Computed values

r²SCAN gives an O atom (bonded to 3 In and 1 Zn; 3.46 Å from the defect) at an O vacancy (charge 0; the missing O was bonded to 1 In, 1 Ga and 2 Zn; nearest metals Ga at 1.6 Å, Zn at 1.9 Å, Zn at 2.5 Å, In at 2.5 Å and Ga at 3.5 Å) in InGaZnO4 (amorphous, quench rate = 3 K/ps) (remark: such values missed their lab check; a learned potential made the glass; the sign means little, as η is near 1) a ¹⁷O C_Q of 2.09 MHz and an asymmetry parameter of the nuclear quadrupole interaction of 0.95.